According to r2SCAN meta-GGA, an In atom (bonded to 6 O; 2.97 Å from the defect) at interstitial H (charge -1; as H on metal; nearest metals Ga at 1.6 Å, Zn at 1.8 Å, Ga at 2.9 Å, In at 3.0 Å and Ga at 3.2 Å) in InGaZnO$_{4}$ (amorphous) (remark: such values missed their lab check, which had only other elements; a learned potential made the glass; usually not the lowest form at this charge) has a ¹¹⁵In NMR quadrupolar coupling parameter C_Q of 106 MHz and an electric field gradient asymmetry parameter of 0.10.